| crystal | symmetry | case | theory | result |
|---|---|---|---|---|
| CaZnGa₃ | I4mm | - | r²SCAN | first-neighbor distance r(Zn–Ga) 2.44 angstrom; first-neighbor distance r(Ca–Ga) 3.18 angstrom |
| Ca₃Y₅ | P4/mmm | - | r²SCAN | maximum sphere-projected spin moment 0.55 μB |
| Sr₂Cu₃ZnAs₄ | P-4m2 | - | r²SCAN | Cu 3d electron count per atom (filled states) 9.8; centroid of the occupied Cu 3d PDOS (EF = 0) -3.20 eV; Zn 3d electron count per atom (filled states) 10; centroid of the occupied Zn 3d PDOS (EF = 0) -7.98 eV; As 4s electron count per atom (filled states) 1.8; centroid of the occupied As 4s PDOS (EF = 0) -11.30 eV |
| BaCaSnSb₂ | Cmc2₁ | Sn-119 Moessbauer spectrometry | r²SCAN+rVV10 | Sn isomer shift relative to CaSnO₃ or SnO₂ 2.76 mm/s; nuclear quadrupole splitting of Sn 0.62 mm/s; Vzz(Sn) -7.40 ×10²¹ V/m²; (Vxx − Vyy)/Vzz at the Sn site 0.20 |